DFT-LDA run on La-substituted wurtzite Al0.67Sc0.33N (8.33% cation-site substitution), zero stress, single Al28Sc16La4N48 SQS, homogeneous polarization switching via the nonpolar h-BN-like phase (remark: not checked against measurements) finished: ferroelectric switching barrier = 111.3 meV per formula unit, total energy change on polarization reversal with the dopant configuration frozen = 12.2 meV per formula unit, ferroelectric polarization P_s along c, half of the total reversal 2P_s = 103.3 μC cm⁻²
r²SCAN run on amorphous In-Ga-Zn-O (In:Ga:Zn = 2:3:1), Ga atom (bonded to 4 O at 1.81 to 1.87 Å), non-defective cell, melt-quench realization 1 (remark: such values missed their lab check; a learned potential made the glass) finished: ⁷¹Ga QCC (C_Q) = 18.4 MHz, electric field gradient asymmetry parameter = 0.52
transition-state theory on HSE06-D3(BJ)//r2SCAN+rVV10 run on non-crystalline Si3N4 with 4.3 surface NH2 and 4.3 surface NH per square nanometer, reaction N-H* + Ta(NtBu)(NMe2)3 → N-Ta(NtBu)(NMe2)2* + HNMe2 (Ta(NtBu)(NMe2)3 = (tert-butylimido)tris(dimethylamido)tantalum), 1.16 nm² supercell, gas pressure 10 Pa (remark: r2SCAN+rVV10 missed its lab check on sticking probabilities; crowded by its periodic images; its edge-sharing tetrahedra may be unusually reactive; one patch of a glass that a learned potential made; the slab has a lower form) finished: log10(r_net / s⁻¹) per site at 150 °C, competing reactions neglected = 3.9, log10(r_net / s⁻¹) per site at 250 °C, competing reactions neglected = 2.8, log10(r_net / s⁻¹) per site at 350 °C, competing reactions neglected = 1.6, log10(r_net / s⁻¹) per site at 450 °C, competing reactions neglected = 0.8
CCSD(T)//ωB97X-D3(BJ) run on splitting of a free HfCl(NH3) molecule into neutral Hf(NH3) and Cl fragments (remark: not checked against measurements) finished: bond cleavage energy at 0 K = 5.59 eV